Calculated properties

With DFT (PBEsol), we obtain for rhombohedral Mg6SeTe5 [R3] (under biaxial strain of +2% in the (10-10) plane) (remark: without LO-TO splitting) a maximum zone-center phonon frequency (no LO-TO splitting) of 269 cm-1.
With DFT (PBEsol), we obtain for tetragonal LiIr3 [P4/mmm] (remark: without LO-TO splitting) a maximum zone-center phonon frequency (no LO-TO splitting) of 483 cm-1.
Calculations on tetragonal Ga4CO4 [I-4] with DFT (r2SCAN) (remark: without LO-TO splitting) yield a maximum zone-center phonon frequency (no LO-TO splitting) of 777 cm-1.
Calculations on rhombohedral GaSrB2O6 [R-3] (under biaxial strain of +0.5% in the (0001) plane) with DFT (PBEsol) (remark: without LO-TO splitting) yield a maximum zone-center phonon frequency (no LO-TO splitting) of 1217 cm-1.